Computed values

At the r2SCAN+rVV10 level, U2POTe2 (I4/mmm) shows a formation energy of -1.70 eV per atom.

At the PBEsol level, InPd₆Sm (I4/mmm) shows a formation energy of -0.64 eV per atom.

According to PBE, SrGeN₂ (I4̄2d) has a formation energy of -0.52 eV per atom.

At the r2SCAN+U level, CoIBr (I2₁2₁2₁) shows a formation energy of -0.50 eV per atom.

At the r2SCAN level, Pd₂YLi₂As₂ (R3̄m) shows a formation energy of -0.97 eV per atom.

According to r2SCAN, VReGa8 (Pm-3m) has a formation energy of -0.21 eV per atom.

At the r2SCAN+rVV10 level, RbTaS3 (Pnma) shows a formation energy of -1.33 eV per atom.

At the r2SCAN level, CoOsBe4 (Imm2) shows a formation energy of -0.23 eV per atom.

At the r2SCAN level, AlLaTeO₆ (P312) shows a formation energy of -2.59 eV per atom.

At the r2SCAN level, Ga₆Ni₄Co (P4/mmm) shows a formation energy of -0.31 eV per atom.

According to HSE06, CuAg₃I₄ (P4̄3m) has a formation energy of -0.41 eV per atom.

At the r2SCAN level, MnAs₂ (Pa3̄) shows a formation energy of -0.25 eV per atom.

According to r2SCAN+U, Ce2U5O13 (C2) has a formation energy of -3.69 eV per atom.

At the r2SCAN level, NiCeGe (Pnma) shows a formation energy of -0.75 eV per atom.

According to r2SCAN, NaAuS2 (P-421m) has a formation energy of -0.60 eV per atom.

At the r2SCAN level, CdBaSi₂O₆ (C2/c) shows a formation energy of -2.79 eV per atom.